Simulation summary

According to r2SCAN on HSE06 geometries, a defect pair of an O vacancy and an Al substitutional on Ti in tetragonal strontium titanium oxide (charge +2, spin 1/2, on the O site with 4 Sr and 2 Ti at a mean 2.49 Å, about C1 symmetry, nucleus: Sr with 11 O at 2.64 to 2.80 Å, 2.67 Å from the atom with the most spin) (remark: some of the distortion may be the host's own) has a nuclear quadrupole coupling constant of ⁸⁷Sr of -24.3 MHz and a site spin magnetisation (Voronoi-cell integration) of -0.004 electrons.
At the DD-PBE0 on HSE06 geometries level, a defect pair of a Sr substitutional on Zr and a Ge substitutional on Zr in baddeleyite (zirconium oxide) (charge -1, spin 1/2, about C1 symmetry, nucleus: Sr with 7 O at 2.29 to 2.57 Å, part of the defect, 4.45 Å from the atom with the most spin) (remark: this charge is never the stable one; the sign means little, as η is near 1) shows a nuclear quadrupole coupling constant of ⁸⁷Sr of -84.5 MHz.